Crystal & Space group & System & Functional & Magnetic moment of Cd (at the transition state) [μB] & Relaxation volume (at the transition state) [Å³] & Shortest Cd-V distance (at the transition state) [Å] & Shortest Cd-Al distance (at the transition state) [Å] \\
\hline
V2AlC & P63/mmc & Cd migration by the vacancy mechanism, on Al's site, paired with a vacancy of Al & r2SCAN & 0 & 6.4 & 2.73 & 2.83 \\